Calculated properties

crystal	symmetry	system	theory	result
Ga2TeSe	R3m	-0.5% biaxial strain in the (0001) plane	PBE+D3(BJ)	V/N 27.0 Å3/atom
Pb₂TiSnO₆	P4mm	-	GGA-PBEsol	unit cell dimension a 3.993 Å; unit cell dimension c 8.174 Å; volumetric mass density 8.627 g cm⁻³; average nearest-neighbour interatomic distance 2.080 Å; shortest bond length from Pb to its first coordination sphere 2.537 Å; longest Pb bond length in the first coordination shell 3.043 Å
ordered In₀.₆Al₀.₂Ga₀.₂As	Cm	-	GGA-PBEsol	enthalpy of formation -0.26 eV atom⁻¹
TeI₂	P4₂/mnm	-	DFT-LDA	V/N 43.6 Å3/atom